First-principles data

hybrid DFT (HSE06) gives a Cu substitutional on Ag (CuAg) in La6AuAg (#12) (1 in 4) an electronic DOS in a window of about ±0.4 eV centered on the Fermi energy of 1.074 states/eV per atom.

MS-PBEl predicts that a neutral La vacancy in MgLa2Sn9 (P4/mmm) (24-atom cell) has an electronic DOS in a window of about ±0.4 eV centered on the Fermi energy of 0.502 states/eV per atom.

DFT (r2SCAN) predicts that a Zr substitutional on Co (ZrCo) in fct CoPt (1 in 16) has an electronic DOS in a window of about ±0.4 eV centered on the Fermi energy of 0.777 states/eV per atom, a spin polarization ratio near the Fermi energy of -61.55 %, a total magnetic moment per cell of 35.71 μ_B and a largest local magnetic moment (spin contribution) of 2.225 μ_B.

hybrid DFT (HSE06) predicts that a neutral W vacancy (site 2 of 3) in Ti2W3C2N3 (P3m1) (40-atom cell) has an electronic DOS in a window of about ±0.4 eV centered on the Fermi energy of 0.173 states/eV per atom, a spin polarization ratio near the Fermi energy of -19.88 % and a largest local magnetic moment (spin contribution) of 0.512 μ_B.

hybrid DFT (HSE06) predicts that Cd substituting for V in FeV2O4 (Fd-3m) (1 in 8) (remark: doubtful: the run may have ended in a false, metastable or unconverged electronic or spin state) has an electronic DOS in a window of about ±0.4 eV centered on the Fermi energy of 0.151 states/eV per atom, a spin polarization ratio near the Fermi energy of -100 % and a largest local magnetic moment (spin contribution) of 3.681 μ_B.

DFT (r2SCAN) gives a neutral Au monovacancy (VAu) in AgAuSn (#216) (24-atom cell) an electronic DOS in a window of about ±0.4 eV centered on the Fermi energy of 0.376 states/eV per atom.

hybrid DFT (HSE06) predicts that Cd substituting for Al (site 2 of 2) in Sc12InAl3 (P4/mmm) (1 in 6) has an electronic DOS in a window of about ±0.4 eV centered on the Fermi energy of 1.094 states/eV per atom.

DFT (r2SCAN) gives a neutral Y-on-Mn antisite defect in tetragonal YMn2B2 (I4/mmm, no. 139) (calculated in a cell of 25 atoms) an electronic DOS in a window of about ±0.4 eV centered on the Fermi energy of 0.530 states/eV per atom, a spin polarization ratio near the Fermi energy of -0.02 %, a total magnetic moment per cell of 17.03 μ_B and a largest local magnetic moment (spin contribution) of 2.386 μ_B.

DFT (r2SCAN) predicts that a neutral Nb monovacancy (VNb) (site 1 of 3) in Nb5W2 (#139) (35-atom cell) has an electronic DOS in a window of about ±0.4 eV centered on the Fermi energy of 0.944 states/eV per atom.

AM05 gives a W substitutional on Ta (WTa) in MgTaRh2 (#123) (1 in 8) an electronic DOS in a window of about ±0.4 eV centered on the Fermi energy of 0.561 states/eV per atom.

MS1 predicts that an I substitutional on S (IS) (site 4 of 4) in TaPt3S4Se4 (#156) (1 in 12) has an electronic DOS in a window of about ±0.4 eV centered on the Fermi energy of 0.183 states/eV per atom.

DFT-PBEsol gives Hf5Te4 (#87) an electronic DOS in a window of about ±0.4 eV centered on the Fermi energy of 0.552 states/eV per atom.

hybrid DFT (HSE06) predicts that Y3UBi4 (#221) has an electronic DOS in a window of about ±0.4 eV centered on the Fermi energy of 0.170 states/eV per atom, a spin polarization ratio near the Fermi energy of 50.27 %, a largest local magnetic moment (spin contribution) of 2.789 μ_B and an E_mix (ref. UBi and YBi, both Fm-3m) of 13.95 meV/atom.

hybrid DFT (HSE06) gives Au10Zn2Bi (#2) an electronic DOS in a window of about ±0.4 eV centered on the Fermi energy of 0.280 states/eV per atom.

r2SCAN-L gives a Sb substitutional on Sn (SbSn) in Ti5Ga2Sn (#69) (1 in 4) an electronic DOS in a window of about ±0.4 eV centered on the Fermi energy of 1.244 states/eV per atom.

DFT (r2SCAN) predicts that a Ga substitutional on Nb (GaNb) in 2H-NbSe2 (#194) (1 in 8) has an electronic DOS in a window of about ±0.4 eV centered on the Fermi energy of 0.451 states/eV per atom.